Calculated properties

r²SCAN predicts that rhombohedral GaLi₄ [R3̄m, #166] has a first-neighbor distance r(Li–Li) of 2.64 angstrom and a Li–Ga nearest-neighbor distance of 2.74 angstrom.

r²SCAN+U predicts that CeYCl3 [C2/m] has an Y–Cl nearest-neighbor distance of 2.76 angstrom and a Ce–Cl nearest-neighbor distance of 2.82 angstrom.